According to PBEsol+DMFT, the Au_Pt defect in RuPtAl₂ in P4/mmm, No. 123 (1/8 substitution) has a largest screened d-shell local moment in the paramagnetic phase of 0.073 Bohr magnetons and an instantaneous d-shell moment (maximum over sites) of 1.366 Bohr magnetons.

At the PBEsol+DMFT level, the Ta_Ga defect in full-Heusler FeCo₂Ga (1/8 substitution) shows a largest screened d-shell local moment in the paramagnetic phase of 2.606 Bohr magnetons and an instantaneous d-shell moment (maximum over sites) of 2.798 Bohr magnetons.

At the PBEsol+DMFT level, the neutral Oᵢ defect in Hf₂CrSi₂ in P4/mbm, No. 127 (supercell of 30 atoms) shows a largest screened d-shell local moment in the paramagnetic phase of 1.479 Bohr magnetons and an instantaneous d-shell moment (maximum over sites) of 2.385 Bohr magnetons.

According to PBEsol+DMFT, the (110) CrCoB surface in Fmmm, No. 69 (film 5.3 angstroms in thickness) has a largest screened d-shell local moment in the paramagnetic phase of 3.189 Bohr magnetons and an instantaneous d-shell moment (maximum over sites) of 3.541 Bohr magnetons.

At the PBEsol+DMFT level, HfZrV2Se8 in C2/m shows a largest screened d-shell local moment in the paramagnetic phase of 1.108 Bohr magnetons, an instantaneous d-shell moment (maximum over sites) of 2.031 Bohr magnetons and a quasiparticle mass enhancement 1/Z of 1.943.

At the PBEsol+DMFT level, Ni₃AuO in Pm-3m, No. 221 shows a largest screened d-shell local moment in the paramagnetic phase of 0.318 Bohr magnetons and an instantaneous d-shell moment (maximum over sites) of 1.038 Bohr magnetons.

According to PBEsol+DMFT, PdCuAsO in P4/nmm, No. 129 has a largest screened d-shell local moment in the paramagnetic phase of 0.385 Bohr magnetons and an instantaneous d-shell moment (maximum over sites) of 0.862 Bohr magnetons.

At the PBEsol+DMFT level, Co₂Pt₂Ni₅ in C2/m, No. 12 shows a largest screened d-shell local moment in the paramagnetic phase of 1.420 Bohr magnetons, an instantaneous d-shell moment (maximum over sites) of 1.822 Bohr magnetons and a quasiparticle mass enhancement 1/Z of 2.862.

According to PBEsol+DMFT, D03 Mn₃Si has a largest screened d-shell local moment in the paramagnetic phase of 2.241 Bohr magnetons and an instantaneous d-shell moment (maximum over sites) of 2.709 Bohr magnetons.

At the PBEsol+DMFT level, the neutral V_Co defect (site 2 of 4) in TaNb₂WCo₈ in P3m1, No. 156 (supercell of 36 atoms) shows a largest screened d-shell local moment in the paramagnetic phase of 0.359 Bohr magnetons and an instantaneous d-shell moment (maximum over sites) of 1.750 Bohr magnetons.

According to PBEsol+DMFT, a (10-10) slab of VIrGa (thickness ≈ 12 Å, indices referred to the ordered cell) has a largest screened d-shell local moment in the paramagnetic phase of 0.820 Bohr magnetons, an instantaneous d-shell moment (maximum over sites) of 2.087 Bohr magnetons and a quasiparticle mass enhancement 1/Z of 1.430.

At the PBEsol+DMFT level, the Nb_Ta defect (4-fold site) in ordered TaWS₃.₅Te₀.₅ in P1, No. 1 (1/4 substitution) shows a largest screened d-shell local moment in the paramagnetic phase of 0.139 Bohr magnetons and an instantaneous d-shell moment (maximum over sites) of 1.701 Bohr magnetons.

According to PBEsol+DMFT, the Ru_Fe defect (site 2 of 4) in MnFe₄Pt₄Ni in P4mm, No. 99 (25% Ru substitution) (remark: not the ground state) has a largest screened d-shell local moment in the paramagnetic phase of 3.691 Bohr magnetons and an instantaneous d-shell moment (maximum over sites) of 3.825 Bohr magnetons.

According to PBEsol+DMFT, Ru₂Co₂NiAl₅ in Amm2, No. 38 has a largest screened d-shell local moment in the paramagnetic phase of 0.175 Bohr magnetons, an instantaneous d-shell moment (maximum over sites) of 1.347 Bohr magnetons and a quasiparticle mass enhancement 1/Z of 1.318.

According to PBEsol+DMFT, Sn substituting for Zr in Zr2Ti2VN5 in R-3m (1 in 8) has a largest screened d-shell local moment in the paramagnetic phase of 0.871 Bohr magnetons and an instantaneous d-shell moment (maximum over sites) of 1.981 Bohr magnetons.

According to PBEsol+DMFT, Ag substituting for V in 1T-VS2 in P-3m1 (1 in 9) has a largest screened d-shell local moment in the paramagnetic phase of 0.550 Bohr magnetons and an instantaneous d-shell moment (maximum over sites) of 1.870 Bohr magnetons.